Computed values

Within PBEsol, hexagonal Pd<sub>2</sub>Na (space group P6<sub>3</sub>/mmc) (remark: doubtful: it includes the strain energy of another functional's geometry) is found to have a ΔH<sub>f</sub> of -0.1 eV atom⁻¹.

Within SCAN, cubic PtSe<sub>2</sub> (space group Pa-3) is found to have a computed band gap of 0.0 eV. Experimentally, PtSe2 (1T, P-3m1) has a band gap of 0.62 eV (film, bilayer, scanning tunneling spectroscopy).

WC-type NbN (space group P-6m2) (at 10 GPa) was studied in LDA, where its electronic density of states near the Fermi level (within about 0.2 eV) equals 0.122 states/eV per atom.

Within SevenNet-l3i5 (machine-learned potential), rhombohedral Ag<sub>2</sub>Mg<sub>2</sub>CO (space group R3m) (+1.6% biaxial strain parallel to (0001)) is found to have a volume per atom of 16 A^3/atom.

An ultrathin sheet of AlPN<sub>2</sub> (isotropic in-plane strain of +1.6%) was studied in LDA, where its computed band gap equals 1.3 eV.

Mo2SiGe3 (space group Pm) (+1% biaxial strain in the (001) plane) was studied in PBEsol, where its volume per atom equals 15 A^3/atom.

trigonal CdZnS<sub>2</sub> (space group P3m1) (+3% biaxial strain parallel to (10-10)) was studied in vdW-DF-C09, where its volume per atom equals 23 A^3/atom.

monoclinic Fe<sub>3</sub>CoNi<sub>8</sub> (space group P2/m) (uniaxial strain ε = +1.5% along [001]) was studied in PBE, where its longest Fe–X distance (X = first-shell neighbor) equals 2.556 Å and its ⟨ε<sub>⊥</sub>⟩ equals -0.476 %.

trigonal LaLuAl<sub>2</sub>O<sub>6</sub> (space group P-3m1) (at 12 gigapascals) was studied in mBJ, where its computed band gap equals 4.6 eV.

Within LDA, δ1-MoN (remark: without LO-TO splitting) is found to have a maximum zone-center phonon frequency (no LO-TO splitting) of 527 cm⁻¹.

MnP-type NiSi (space group Pnma) (+0.8% biaxial strain parallel to (001)) was studied in PBEsol, where its strain energy equals 1.352 meV/atom and its average in-plane stress (tensile positive) equals 2.376 GPa.

tetragonal MnFeNi<sub>6</sub> (space group P4/mmm) (-2.25% biaxial strain parallel to (110)) was studied in PBEsol, where its volume per atom equals 10 A^3/atom.

Ti2S3Te (space group P3m1) (on the lattice of Mo2S3Te) was studied in vdW-DF-cx, where its net spin moment equals 0.0 Bohr magnetons per atom.

C15 CaPd2 (space group Fd-3m) was studied in PBE, where its electronic density of states near the Fermi level (within about 0.2 eV) equals 0.564 states/eV per atom.

hexagonal ThCo<sub>2</sub>H<sub>2</sub> (space group P6/mmm) was studied in PET-OMat-S (machine-learned potential), where its ΔH<sub>f</sub> equals -0.2 eV atom⁻¹.

tetragonal BiAlO<sub>3</sub> (space group P4mm) was studied in PBE+D3(BJ), where its lowest Γ-point phonon frequency excluding acoustic modes (imaginary reported as negative) equals 38.12 cm⁻¹, its mean electronic dielectric constant ε<sub>∞</sub> equals 5.788, its static refractive index n(0) averaged over directions equals 2.406 and its n<sub>e</sub> − n<sub>o</sub> equals -0.342.

orthorhombic CaMnSiO<sub>4</sub> (space group Pnma) was studied in PBE+U, where its net spin moment equals 0.0 Bohr magnetons per atom.

rhombohedral PbZnS<sub>2</sub> (space group R-3m) was studied in LDA (remark: without LO-TO splitting), where its maximum zone-center phonon frequency (no LO-TO splitting) equals 283 cm⁻¹.

monoclinic In<sub>2</sub>Ga<sub>3</sub>P<sub>2</sub>As<sub>3</sub> (space group Cm) (+1% biaxial strain parallel to (010)) was studied in MACE-MPA-0 (machine-learned potential), where its strain energy equals 1.915 meV/atom and its average in-plane stress (tensile positive) equals 1.226 GPa.

A sheet of InGaSe2 was studied in HSE06@PBE (remark: doubtful), where its ionization potential (IP) equals 6.4 eV.

Within LDA, trigonal NiZn<sub>5</sub>O<sub>6</sub> (space group P3m1) (+2% biaxial strain parallel to (0001)) is found to have a net spin moment of 0.2 Bohr magnetons per atom.

YLuB4C4 (space group P4/m) was studied in r²SCAN+SOC, where its computed band gap equals 0.0 eV.

MgCdTe2 (space group P3m1) was studied in LDA, where its electron effective mass m* equals 0.10 m_e.

Within PBE, orthorhombic BaSrF<sub>2</sub>Cl<sub>2</sub> (space group Imma) (uniaxial strain ε = +0.5% along [010]) is found to have an electron effective mass m* of 0.59 m_e.